Simulation summary

Q: What does r²SCAN+rVV10 give for rhombohedral indium oxide?
A: The enthalpy of formation is -1.89 eV/atom.
In the lab, it shows a formation enthalpy of -925.92 kJ/mol (α, 298 K).

Task: estimate the r²SCAN+rVV10 result for InGeSb [P-3m1].
Answer: enthalpy of formation 0.01 eV/atom

Q: What does r2SCAN give for PrZnGe [P63/mmc]?
A: The enthalpy of formation is -0.80 eV/atom.

Task: estimate the r²SCANh result for Mg40CdZn7N32 [Imm2, #44].
Answer: enthalpy of formation -0.68 eV/atom

Task: estimate the r²SCAN+rVV10 result for ScHfRu2 [Fm-3m, #225].
Answer: enthalpy of formation -0.76 eV/atom

Task: estimate the HSE06+D3 result for Sb3O2F5 [P2/c, #13].
Answer: enthalpy of formation -2.02 eV/atom

Task: estimate the r²SCAN+U result for SnW12Mo11O48 [Cmmm].
Answer: enthalpy of formation -2.10 eV/atom

Task: estimate the r2SCAN result for Y2Ni3 [Cmce].
Answer: enthalpy of formation -0.36 eV/atom

Q: What does r2SCAN give for BaPdIn6 [P4/mmm, #123]?
A: The enthalpy of formation is -0.49 eV/atom.

Task: estimate the r2SCAN result for Ga3TeS3 [I-43m].
Answer: enthalpy of formation -0.48 eV/atom

Q: What does r²SCAN+rVV10 give for AlB2-type YB2 [P6/mmm]?
A: The enthalpy of formation is -0.65 eV/atom.

Task: estimate the HSE06 result for La3BiO7 [Cmcm, #63].
Answer: enthalpy of formation -2.75 eV/atom